Calculated properties

According to r2SCAN, an O atom (bonded to 1 In, 1 Ga and 1 Zn; 3.21 Å from the defect) at interstitial H (charge +1; as a hydroxyl; nearest metals Zn at 2.4 Å, In at 2.7 Å, In at 2.9 Å, Zn at 2.9 Å and In at 2.9 Å) in amorphous InGaZnO4 (remark: such values missed their lab check; a learned potential made the glass; includes a lasting rearrangement of the glass) has a quadrupole coupling C_Q of ¹⁷O of 4.74 MHz and a field-gradient asymmetry η of 0.57.